First-principles data

Ca$_4$GeP$_4$ [P4$_2$/nmc]
functional: DFT-r2SCAN
electron effective mass: 0.53 m_e

Sn$_3$Te$_2$Cl$_2$ [C2/m]
functional: r2SCAN+rVV10
electron effective mass: 0.17 m_e

cesium lead niobium chloride (Cs$_2$PbNb$_6$Cl$_{18}$) [R$\bar{3}$]
functional: r2SCAN+rVV10
electron effective mass: 20.00 m_e

thallium zinc fluoride (Tl$_4$Zn$_3$F$_{10}$) [I4/mmm]
functional: DFT-r2SCAN
electron effective mass: 0.76 m_e

RbK3Ag2Sb2 [Pm, monoclinic]
functional: r2SCAN+rVV10
electron effective mass: 0.41 m_e

rubidium sodium gallium oxide (RbNa$_2$GaO$_3$) [Cmcm]
functional: DFT-r2SCAN
electron effective mass: 0.37 m_e

GaSBr [Pmn2$_1$]
functional: r2SCAN+rVV10
electron effective mass: 0.38 m_e

Cs3LiMg2Cl8 [P-3m1]
functional: r2SCAN+rVV10
electron effective mass: 0.44 m_e

EuGeP$_2$O$_8$ [C2/m]
functional: DFT-r2SCAN
electron effective mass: 0.60 m_e

yttrium manganese indium sulfide (YMnInS$_3$) [Pnma]
functional: r2SCAN+rVV10
electron effective mass: 2.00 m_e

La$_3$AsO$_3$ [R$\bar{3}$]
functional: DFT-r2SCAN
electron effective mass: 0.60 m_e

ZnLi$_2$SiTe$_4$ [I$\bar{4}$]
functional: r2SCAN+rVV10
electron effective mass: 0.77 m_e

chalcopyrite SnZnP$_2$ [I$\bar{4}$2d]
functional: DFT-r2SCAN
electron effective mass: 0.11 m_e

manganese hafnium titanium oxide (Mn$_2$HfTiO$_6$) [R3]
functional: r2SCAN+U
electron effective mass: 4.70 m_e

Mn$_2$OF$_3$ [Imma]
functional: r2SCAN+U
electron effective mass: 0.79 m_e

lithium beryllium arsenide (LiBeAs) [P4/nmm]
functional: DFT-r2SCAN
electron effective mass: 0.33 m_e

C$_{14}$H$_{14}$Cu$_2$I$_2$N$_4$ [P$\bar{1}$]
functional: r2SCAN+rVV10
electron effective mass: 2.00 m_e

sodium vanadium oxide (NaV$_4$O$_8$) [Cm]
functional: r2SCAN+U
electron effective mass: 7.30 m_e

NaMnS$_2$O$_8$ [P$\bar{1}$]
functional: r2SCAN+U
electron effective mass: 10.00 m_e

C$_6$H$_{10}$N$_4$O$_6$ [C2/c]
functional: r2SCAN+rVV10
electron effective mass: 20.00 m_e

thallium lanthanum samarium sulfide (Tl$_3$LaSm$_2$S$_6$) [C2/m]
functional: r2SCAN+rVV10
electron effective mass: 1.10 m_e

AgBr4K2Rb [Cmcm, No. 63]
functional: r2SCAN+rVV10
electron effective mass: 0.44 m_e

Li4PdHfO6 [C2]
functional: DFT-r2SCAN
electron effective mass: 2.50 m_e

Ac$_3$YP$_2$N$_6$ [P$\bar{3}$m1]
functional: DFT-r2SCAN
electron effective mass: 0.75 m_e